Calculated properties

Compound & Space group & System & Theory & Remark & ¹¹B nuclear quadrupole coupling eQV_zz/h [MHz] & net spin within the atom's Voronoi cell [electrons] \\
\hline
h-BN & P63/mmc & complex formed by a carbon dopant on a boron site and a missing nitrogen atom, at the measured lattice, charge -1, spin 1/2, about C1 symmetry, nucleus: B with 2 N at 1.41 to 1.45 Å and 1 C at 1.55 Å, 1.55 Å from the atom with the most spin & r2SCAN on HSE06 geometries & this charge is never the stable one & 4.03 & 0.063 \\